First-principles data

crystal; symmetry; case; functional; remark; CBM effective mass [m₀]
K2BaMnV2O8; #164; under biaxial strain of +1% in the (11-20) plane; r²SCAN; doubtful: the result may have an error that comes from the set-up or the analysis; 1.92
C12H6N2O2S2; P21/c; at 6 GPa; rev-vdW-DF2; doubtful; 1.40
PtSi2O4; #14; uniaxial strain ∥ [100]: -3%; r2SCAN+rVV10; -; 0.65
pseudobrookite-type magnesium dititanate; -; under biaxial strain of -1.6% in the (010) plane; GGA-PBEsol; -; 2.16
SPF3; #62; -; vdW-DF-cx; -; 1.95
Pb3GeSe4; #166; -; mBEEF; doubtful; 0.16
C8H10N2; #14; -; TASK; doubtful: the result may have an error that comes from the set-up or the analysis; 1.85
C10H4N4S4; #14; -; rVV10; -; 3.44
BaSrPb4O6; #38; -; rSCAN; -; 0.39
Mg4ZrTiO8; P-1; -; GGA-PBEsol; doubtful; 3.06
Li2Ba7Sn2P12O40; #2; -; r2SCAN+rVV10; -; 5.82
C28H24N2O4Se4; #2; -; AK13; doubtful; 2.85
C18H16N2O4; #2; under biaxial strain of -3% in the (100) plane; rVV10; doubtful; 1.83
WMo2Se4Te2; P3m1; +3.6% uniaxial strain along [11-20], other dimensions held; SOGGA; -; 0.62
W2CrSe4Te2; #156; -; DFT-LDA; -; 1.61
MgCdZn4S2Se4; #1; -; GGA-PBEsol; -; 0.12
C14H18Br2N2Pd; P-1; -; HSE06+D3(BJ); doubtful; 5.40
NaBiTi2O6 (bismuth sodium titanate); #146; -; DFT-LDA; doubtful; 0.83
AlN (aluminum nitride); -; +3% shear, axes [1-100] and [11-20]; r²SCAN; -; 0.31
Rb4AuI2Cl; #2; -; GGA-PBEsol; doubtful; 0.81
LiLa2AuO2Te2; #115; keeping the LiLa2AuO2Se2 lattice; GGA-PBEsol; -; 0.37
PbSrInSbO6; #216; -; GGA-PBEsol; -; 0.24
P4SO6; P21/c; at 2 GPa; DFT-LDA; -; 1.24
C4H9PO4Se; #7; -; optB88-vdW; -; 2.72
CaCdPH; #186; under biaxial strain of +2% in the (0001) plane; DFT-LDA; -; 0.16
AlAu3O6; #2; -; DFT-LDA; doubtful; 1.12
weberite-type La3NbO7; #62; under biaxial strain of +2.4% in the (100) plane; HSE; doubtful; 1.53
CdZnHfSe4; #82; -; HSE; -; 0.53
YScGaN3; #44; -; DFT-LDA; -; 0.35
CsSbF4 (cesium tetrafluoroantimonate(III)); #5; keeping the CsAsF4 lattice; SCAN+rVV10; -; 1.20
ZrTeS4; #10; -; vdW-DF-cx; doubtful; 0.47
BaCaSn2O6; #155; -; TASK; -; 0.34